First-principles data

| formula | case | theory | remark | ⁷¹Ga quadrupolar coupling constant C_Q [MHz] |
|---|---|---|---|---|
| low-density amorphous InGaZnO4 (4.75 g/cm³) | Ga atom (bonded to 4 O at 1.81 to 1.89 Å), defect-free, melt-quenched sample 6 | HSE06 on r²SCAN geometries | such values missed their lab check; a learned potential made the glass | -18.8 |